| Formula | Space group | Case | Theory | Result |
|---|---|---|---|---|
| Mg2CdZnS4 | Cm | P = 1.5 GPa | PBEsol | V/N 21.6 Å^3/atom |
| NiAl2 | C2/m | -0.75% (100) biaxial strain | r²SCAN | electronic density of states near the Fermi level (within about 0.2 eV) 0.385 states/eV per atom; E_strain 1.350 meV per atom; ⟨σ_∥⟩ (tension positive) -1.997 GPa |